SrFe₂O₆ (space group P6₃/mcm); r²SCANh (remark: not the ground state); largest atomic spin magnetic moment 2.659 μ_B
NaMnAsO₄ (space group I-4); MVS; largest atomic spin magnetic moment 4.466 μ_B
MnSe (space group P-3m1), +2% biaxial strain in (0001), no Poisson relaxation; DFT-r2SCAN; largest atomic spin magnetic moment 4.224 μ_B
MnS₆F₂ (space group C2/m), -1.2% equibiaxial strain in (010); DFT-HSE06; largest atomic spin magnetic moment 4.248 μ_B
Mg₂ZrCrN₄ (space group P2/m); DFT-HSE06; largest atomic spin magnetic moment 2.650 μ_B
KRuF₆ (space group R-3); SOGGA; largest atomic spin magnetic moment 2.068 μ_B; median of the optical transition energies 7.301 eV
Mg₂MnIBr₅ (space group Cm), magnetic ordering: ferromagnetic; DFT-r2SCAN; largest atomic spin magnetic moment 4.595 μ_B
ZrMnRhGe (space group F-43m), lattice parameters set to TiMnRhGe values; DFT-PBEsol; largest atomic spin magnetic moment 0.000 μ_B; polycrystalline Poisson's ratio ν (Hill average) 0.335; polycrystalline P-wave velocity 6.818 km s⁻¹; transverse elastic wave velocity in the polycrystal 3.400 km s⁻¹; θ_D^el 484.1 K
Na2IrF6 (space group P-31m), at 5 GPa; PBEsol+SOC; largest atomic spin magnetic moment 0.204 μ_B; highest atom-resolved orbital moment m_L in absolute value 0.405 μ_B
MnI₃ (space group P6₃/mcm), parallel spins; rev-vdW-DF2; largest atomic spin magnetic moment 3.705 μ_B
Ti₄IrCo (space group P4/mmm), +2.4% [100]/[001] shear strain; DFT-r2SCAN (remark: doubtful); largest atomic spin magnetic moment 1.105 μ_B
ZrTiMoO₆ (space group Cm), lattice parameters set to HfZrMoO₆ values; DFT-r2SCAN; largest atomic spin magnetic moment 1.656 μ_B